Computed values

[r²SCAN] Li6BiSb (lithium bismuth antimonide) (Pmmn), 2 + 2 superlattice: formation energy per atom = -0.70 eV per atom
[AM05] CsLi2Sb (cesium lithium antimonide) (R-3m): hole effective mass mh* harmonically averaged over directions = 0.312 m_e